DFT results

Task: estimate the r2SCAN+rVV10 result for Pt4S2SeOTe4 in Cm.
Answer: mean Se–neighbor distance (3 nearest neighbors) 2.592 Å and mean O–neighbor distance (3 nearest neighbors) 2.301 Å

Q: What does GGA-PBEsol give for Ag3NaCl2I2 in C2?
A: The calculated Eg is 1.6 eV.